DFT results

crystal  functional  remark  minimum adatom–Al distance at the TS of the lowest-barrier hop [angstrom]  Δz from the clean surface's topmost atom, at the saddle point of the hop with the lowest activation energy [angstrom]  magnitude of the adatom's Hirshfeld spin moment at the transition state of the lowest-barrier hop [Bohr magnetons]
single Mo adatom on Sn-substituted Al(111) (Sn in 1/4 of the top layer)  r²SCAN+rVV10  the added element's arrangement is assumed  2.34  0.51  1.17